At the HSE06-D3//r2SCAN+rVV10 level, SiMe3(NHSiMe3) adsorbed on amorphous SiO2 with 4.1 F per nm² (coverage 0.69 per nm², intact) (remark: not checked against measurements; one small patch, and a learned potential made the glass; the surface is metastable, as it has a lower form) shows an adsorption energy (negative if bound) of -0.87 eV.